Computed values

r2SCAN+rVV10 gives the reaction O-H* + MoCl5 → O-MoCl4* + HCl at a full inhibitor layer of CF3COOH (bound by CF3COOH + OH* → C2O2F3* + H2O; 3.4 per nm²) on a-SiO$_2$ slab with 4.1 surface OH per nm² (1.45 nm² cell) (remark: not checked against measurements; a higher saddle may lie on the way; one patch of a glass that a learned potential made; the slab has a lower form) a transition-state energy relative to the separated reactants of 1.74 eV, an activation barrier from the adsorbed state of 2.42 eV and a shift of the transition-state energy by the inhibitor, inhibited less uninhibited surface, each at its best site of 2.15 eV.

optB88-vdW//r2SCAN+rVV10 gives the reaction Ta(NMe2)5 → C10H29N5Ta* + H* (by C-H scission; Ta(NMe2)5 = pentakis(dimethylamido)tantalum) at a full inhibitor layer of (dimethylamino)trimethylsilane (bound by SiMe3(NMe2) → SiC5H14N* + ½ H2; 1.9 per nm²) on Ru (0001), bare (1.57 nm² cell) (remark: not checked against measurements; an unconfirmed saddle; the inhibitors move aside, over an unknown barrier) a transition-state energy relative to the separated reactants of 0.03 eV, an activation barrier from the adsorbed state of 0.85 eV and a shift of the transition-state energy by the inhibitor, inhibited less uninhibited surface, each at its best site of 1.34 eV.

r2SCAN+rVV10 gives the reaction Mo(cht)(CO)3 → C10H7MoO3* + H* (by C-H scission; Mo(cht)(CO)3 = tricarbonyl(cycloheptatriene)molybdenum) at a full inhibitor layer of (dimethylamino)trimethylsilane (bound by SiMe3(NMe2) → SiC5H14N* + ½ H2; 2.0 per nm²) on bare W(110) (1.48 nm² cell) (remark: not checked against measurements; the inhibitors move aside, over an unknown barrier) a transition-state energy relative to the separated reactants of 0.79 eV, an activation barrier from the adsorbed state of 1.43 eV, a shift of the transition-state energy by the inhibitor, inhibited less uninhibited surface, each at its best site of 6.90 eV and a ΔE$_r$ for forming the adsorbed products from the non-interacting reactants of -0.23 eV.

optB88-vdW//r2SCAN+rVV10 gives the reaction O-H* + MoCp2H2 → O-MoH2(C5H5)* + CpH (MoCp2H2 = bis(cyclopentadienyl)dihydridomolybdenum) at a full inhibitor layer of acetylacetone (enol) (bound by Hacac + OH* → C5H7O2* + H2O; 3.6 per nm²) on a-Al$_2$O$_3$ slab with 7.2 surface OH per nm² (1.11 nm² cell) (remark: not checked against measurements; from a constrained structure, not a true saddle; one patch of a glass that a learned potential made; the slab has a lower form) a transition-state energy relative to the separated reactants of 4.03 eV, an activation barrier from the adsorbed state of 4.83 eV and a shift of the transition-state energy by the inhibitor, inhibited less uninhibited surface, each at its best site of 3.71 eV.

rev-vdW-DF2//r2SCAN+rVV10 gives the reaction O-H* + HfCp(NMe2)3 → O-Hf(C5H5)(NMe2)2* + HNMe2 (HfCp(NMe2)3 = (cyclopentadienyl)tris(dimethylamido)hafnium) at a full inhibitor layer of butyl(dimethylamino)dimethylsilane (bound by SiMe2(nBu)(NMe2) + H* → SiC6H15* + C2H7N; 2.5 per nm²), less one molecule per cell, on a-HfO$_2$ slab with 6.7 surface OH per nm² (1.19 nm² cell) (remark: not checked against measurements; one patch of a glass that a learned potential made) a transition-state energy relative to the separated reactants of 0.24 eV, an activation barrier from the adsorbed state of 1.09 eV, a shift of the transition-state energy by the inhibitor, inhibited less uninhibited surface, each at its best site of 1.64 eV, a ΔE$_r$ for forming the adsorbed products from the non-interacting reactants of -0.51 eV and an energy of the separated products relative to the separated reactants of -0.72 eV.

optB88-vdW//r2SCAN+rVV10 gives the reaction [C5H9O2]* + Ru(tmm)(CO)3 → [C5H9O2]Ru(tmm)(CO)2* + CO (Ru(tmm)(CO)3 = tricarbonyl(trimethylenemethane)ruthenium) at a full inhibitor layer of pivalic acid (bound by tBuCOOH + NH2* → C5H9O2* + NH3; 3.4 per nm²), less one molecule per cell, on a-Si$_3$N$_4$ with 4.3 NH$_2$/nm² and 4.3 NH/nm² (1.16 nm² cell) (remark: not checked against measurements; its edge-sharing tetrahedra may be unusually reactive; one patch of a glass that a learned potential made; the slab has a lower form) a transition-state energy relative to the separated reactants of 0.86 eV, an activation barrier from the adsorbed state of 1.83 eV, a ΔE$_r$ for forming the adsorbed products from the non-interacting reactants of 0.65 eV and an energy of the separated products relative to the separated reactants of 0.67 eV.